polar orthorhombic (Pca21) ZrO2 with uncompensated vacancies on 3.12% of the O sites (stress-free, Zr32O62 cell) was studied in HSE06 on r2SCAN+rVV10 geometries (remark: not checked against measurements), where its computed energy band gap (counting any defect levels) equals 2.22 eV.
wurtzite GaN alloyed with Zn and Zr at 16.7% and 16.7% of the cation sites, respectively (zero external stress, single Ga<sub>32</sub>Zn<sub>8</sub>Zr<sub>8</sub>N<sub>48</sub> SQS cell, lowest-lying free (unconstrained) switching path found, 48-f.u. cell) was studied in HSE06 on r2SCAN+rVV10 geometries, where its computed energy band gap (at the transition state) equals 2.64 eV.
ZrO<sub>2</sub>:In (6.25 cat%) in the monoclinic P21/c phase with compensating V_O on 1.56% of sites (epitaxially strained to the (001) plane of the polar phase at -2% biaxial strain, in its own lowest-energy orientation, single Zr<sub>30</sub>In<sub>2</sub>O<sub>63</sub> SQS) was studied in r2SCAN (remark: not checked against measurements), where its computed energy band gap (counting any defect levels) equals 3.90 eV.
wurtzite AlN with 4.17% Ca on the cation sublattice and 4.17% O on the anion sublattice (fully relaxed, single Al<sub>46</sub>Ca<sub>2</sub>N<sub>46</sub>O<sub>2</sub> SQS) was studied in HSE06 (remark: this method missed its lab check), where its computed energy band gap (counting any defect levels) equals 5.12 eV.
tetragonal (P42/nmc) ZrO<sub>2</sub>:La with La at a cation-site fraction of 12.5% and compensating V_O at an O-site fraction of 3.12% (epitaxially strained to the (001) plane of the polar phase at +2% biaxial strain, in its own lowest-energy orientation, single Zr<sub>28</sub>La<sub>4</sub>O<sub>62</sub> SQS) was studied in HSE06 on r2SCAN+rVV10 geometries (remark: not checked against measurements; the tetragonal cell is distorted, and is tetragonal only on average), where its computed energy band gap (counting any defect levels) equals 5.33 eV.
Within HSE06 on r2SCAN+rVV10 geometries, 1L-GeS in the SnS-type phase (under +2% uniaxial strain along the armchair direction, zigzag lattice constant fixed, relaxed from a polar initial structure) (remark: not checked against measurements) is found to have a computed energy band gap of 2.46 eV.
Within HSE06 on r2SCAN+rVV10 geometries, Hf<sub>0.5</sub>Zr<sub>0.5</sub>O<sub>2</sub> (Pca2₁) doped with Ce at 3.12% of the cation sublattice (zero external stress, single Zr<sub>16</sub>Hf<sub>15</sub>CeO<sub>64</sub> SQS cell, lowest-lying free (unconstrained) switching path found, 32-f.u. cell) is found to have a computed energy band gap (at the transition state) of 4.16 eV.
Within rev-vdW-DF2 with spin-orbit coupling, a parallel bilayer of SnS2 on GaS in AbbA BcA stacking (sites lettered from the bottom, anions in capitals, strained to a common lattice) (remark: not checked against measurements) is found to have a computed energy band gap of 0.95 eV.